Neutral Va$_{In}$ (next to 3 P and 1 Sb) in Al$_{3}$In$_{3}$P$_{4}$Sb$_{2}$ in P1 (48-atom cell, from the pure elements) was studied in DFT (PBEsol) (remark: doubtful), where its formation energy E$_{f}$ equals 1.84 eV. Within PET-MAD-S 1.6 (machine-learned potential), neutral Ga$_{Zn}$ (site 1 of 3) in Ga$_{3}$Zn$_{4}$Sr$_{2}$Ge in C222 (30-atom cell, from the pure elements) is found to have a formation energy E$_{f}$ of -0.29 eV. Within DFT (r2SCAN), neutral Va$_{Cr}$ in Cr$_{2}$MgTe$_{4}$ in Fd$\bar{3}$m (28-atom cell, from the pure elements) is found to have a formation energy E$_{f}$ of 3.09 eV. Neutral Va$_{Ga}$ (site 5 of 5) in ordered GaP$_{0.8}$Sb$_{0.2}$ in Cm (30-atom cell, from the pure elements) was studied in DFT (r2SCAN), where its formation energy E$_{f}$ equals 4.23 eV. Neutral Al$_{i}$ in ordered In$_{0.5}$GaAl$_{0.5}$O$_{3}$ in R$\bar{3}$ (40-atom cell, from the pure elements) was studied in r2SCAN+rVV10 (remark: doubtful: it includes the strain energy of another functional's geometry), where its formation energy E$_{f}$ equals 0.85 eV. Within PET-OMAD-S (machine-learned potential), neutral Va$_{Ti}$ (next to 6 C) in Ti$_{4}$C$_{3}$N in Pm$\bar{3}$m (32-atom cell, from the pure elements) is found to have a formation energy E$_{f}$ of 8.19 eV. Neutral In$_{Te}$ in In$_{2}$Te in P$\bar{3}$m1 (54-atom cell, In-rich) was studied in hybrid DFT (HSE06) (remark: doubtful: it includes the strain energy of another functional's geometry), where its formation energy E$_{f}$ equals 0.58 eV. A neutral Ce vacancy in CeIrSb in Pnma (24-atom cell, from the pure elements) was studied in PET-OMat-S (machine-learned potential), where its formation energy E$_{f}$ equals 3.24 eV. Neutral Ta$_{Sr}$ (site 1 of 2) in Ti$_{2}$TaSr$_{3}$O$_{9}$ in P$\bar{3}$m1 (45-atom cell, from the pure elements) was studied in N12 (remark: doubtful: it includes the strain energy of another functional's geometry), where its formation energy E$_{f}$ equals 6.15 eV. Neutral Ir$_{Co}$ in CoIrW$_{2}$ in P4/mmm (32-atom cell, from the pure elements) was studied in BEEF-vdW, where its formation energy E$_{f}$ equals -0.59 eV. Neutral Nb$_{Ti}$ in MoTiNb$_{2}$C$_{4}$ in I$\bar{4}$m2 (32-atom cell, from the pure elements) was studied in DFT (PBEsol), where its formation energy E$_{f}$ equals 0.83 eV. Neutral P$_{Ga}$ in ordered Ga$_{0.5}$Al$_{0.5}$P in P2$_{1}$/m (32-atom cell, from the pure elements) was studied in DFT (PBEsol), where its formation energy E$_{f}$ equals 1.73 eV.